When Im-3m Na (110) on R-3c LaCuO3 (01-12) is calculated with r²SCAN+rVV10, the work of separation is 4.03 J/m², the shortest distance across is 2.16 Å and the contact potential is -3.44 eV.